Compound; Symmetry; Theory; Remark; ΔEf [eV per atom]; experimental value
hexagonal MgCsBr3; P63/mmc; DFT-PBEsol; -; -1.81; -
trigonal Sn3TiTe8; P-3m1; DFT (LDA); doubtful: it includes the strain energy of another functional's geometry; -0.22; -
hexagonal ReMo3S8; P-6m2; DFT (LDA); doubtful: it includes the strain energy of another functional's geometry; -0.92; -
trigonal Al2NP; P3m1; RPBE+D3; -; -0.65; -
trigonal AlLaO3; P3m1; DFT-PBEsol; -; -2.78; La2Al2O6 (R-3c): formation enthalpy -3588 kJ/mol (298 K)
orthorhombic NiCrSi; Pnma; DFT-PBE; -; -0.38; -
rhombohedral Zr4SiO10; R-3m; DFT-r2SCAN; doubtful: it includes the strain energy of another functional's geometry; -3.26; -
monoclinic LuAlLa2O6; Pm; vdW-DF-C09; doubtful: it includes the strain energy of another functional's geometry; -3.49; -
tetragonal FeMnV2; P4/mmm; DFT-PBEsol; -; -0.25; -
Pd3Nb2Te8; Pbam; optB88-vdW; -; -0.41; -
tetragonal RuCaO2Te; P4/mmm; SevenNet-l3i5 (machine-learned potential); -; -0.85; -
CsAu3NI; P3m1; DFT-PBE; doubtful: it includes the strain energy of another functional's geometry; 0.09; -
rhombohedral Zr5C2N3; R-3m; DFT-r2SCAN; -; -1.64; -
tetragonal Sc2O2Se; I4/mmm; RPBE; -; -2.73; -
Cd4SSeTe2; Pm; PET-OMat-S (machine-learned potential); -; -0.52; -
MnFePtNi9; P4mm; DFT-PBE; doubtful: it includes the strain energy of another functional's geometry; -0.06; -